DFT results

Calculations on monoclinic Sr2NbO3N (Cc) with r²SCAN+rVV10 yield a formation energy per atom of -2.7 eV per atom.

With GGA-PBEsol, we obtain for tetragonal NaAlSi3 (I4mm) a net spin moment of 0.0 μB/atom.

With r²SCAN+rVV10, we obtain for orthorhombic BiI2Cl (Immm) a calculated band gap of 1.8 eV.

With r²SCAN, of the electrons alone, at long wavelengths, we obtain for trigonal KNaLi2(SO4)2 (P-3m1) an optical birefringence of 0.027 and a RI of 1.476.

Calculations on trigonal Na3Sc(BO3)2 (P-3) with r²SCAN yield a crystal density of 2.78 g/cc, an E_hull (compound itself excluded from the hull) of 15 meV per atom and a cohesive energy E_c of 5.72 eV per atom.

With the Bethe-Salpeter equation (on r²SCAN's bands), we obtain for LuScS3 (R3c) a BSE binding energy of the lowest singlet exciton of 0.211 eV, an energy of the first bright exciton relative to the lowest singlet exciton of 0.000 meV, a total oscillator strength of the first bright excitonic transition of 0.74 per nm³, an oscillator strength of the first bright exciton along its strongest polarization direction of 2.2 per nm³ and an exciton singlet–triplet splitting of 32.9 meV.

Calculations on orthorhombic Y2Mo3Pb4 (Immm) with r²SCAN yield a solar-weighted absorptance of a planar surface of 42 %, a −ε′/ε″ (250 nm) of 0.58, a reflectance (250 nm) of 58 %, a T_vis (daylight, 10 nm thick film) of 15 %, a polarization contrast in reflectance at 250 nm of 2 points and a second-largest principal plasma energy ħω_p as a fraction of the largest of 0.91.

Calculations on monoclinic Ho2CuSb4 (C2/m) with r²SCAN+rVV10 yield an average volume per atom of 24 Å3/atom.

Calculations on β-gallium monosulfide (P63/mmc) with G0W0 with the Wannier-Mott model (from r²SCAN) (remark: estimated for the indirect exciton, with the direct one at 3.18 eV, and with the binding by the Wannier-Mott model) yield a calculated G0W0+BSE optical gap of 2.96 eV. In experiments on GaS (P63/mmc), the band gap is 2.5 eV.

With r²SCAN, we obtain for Li2CaY4Cu3 (P4/mmm) a crystal density of 4.20 g/cc, an E_hull (compound itself excluded from the hull) of 64 meV per atom, a cohesive energy E_c of 3.43 eV per atom and a DOS at the Fermi level of 0.72 per eV per atom.

With r²SCAN, we obtain for triclinic Li3Sc(BO3)2 (P1) a formation energy per atom of -2.8 eV per atom.

With r²SCAN, for its lowest face, we obtain for orthorhombic KBeB3N4 (Pmma) a surface formation energy per unit area of 0.33 J/m² and an ionisation potential (IP) of the facet of 1.85 eV.

With r²SCAN, we obtain for Rb6Cd8O11 (C2/c) a crystal density of 5.56 g/cc, an E_hull (compound itself excluded from the hull) of 13 meV per atom and a cohesive energy E_c of 3.01 eV per atom.

Calculations on hexagonal SrNiSb (P-6m2) (compare: mixture) with PBE against the same mixture yield an E(compound) − E(competing-phase mixture) in DFT-PBE of 14 meV per atom.

With r²SCAN, we obtain for tetragonal SbBO4 (I-4) a crystal density of 4.13 g/cc, an E_hull (compound itself excluded from the hull) of 151 meV per atom and a cohesive energy E_c of 5.08 eV per atom.

With rev-vdW-DF2, we obtain for rhombohedral Zr2NCl2 (R-3m) a formation energy per atom of -1.9 eV per atom.